Simulation summary

At the hybrid DFT (HSE06) level, the (10-10) Pb6Se5Te surface (P-3m1) (3.8 Å slab) shows an electron affinity (EA) of 3.51 eV.

According to HISS, the (11-20) surface of RbMgCrBr6 (P312) (10.0 Å film) has an electron affinity (EA) of 5.00 eV.

According to r2SCAN+D3(BJ), a 2D sheet of InGaSe2 (P3m1) (2-layer) has an electron affinity (EA) of 4.46 eV.

According to hybrid DFT (HSE06), the (110) BaScAuTe3 surface (Cmcm) (12.5 Å slab) (remark: doubtful: the cells may differ in a second way, such as a distortion that only some of them made, so their differences needn't come from the stated change) has an electron affinity (EA) of 3.62 eV.

According to DFT (r2SCAN), the (110) MgCd2Te3 surface (Cmc21) (13.5 Å slab) has an electron affinity (EA) of 3.57 eV.

At the HSEsol level, the (100) surface of Cs2MoOF5 (I4mm) (12.9 Å film) shows an electron affinity (EA) of 2.77 eV.

At the TASK level, the (11-20) BaMgAsH surface (P3m1) (6.8 Å slab) shows an electron affinity (EA) of 1.06 eV.

At the r2SCAN+D3(BJ) level, a sheet of Hf2S3Se (P21/m) (2 layers) shows an electron affinity (EA) of 5.08 eV.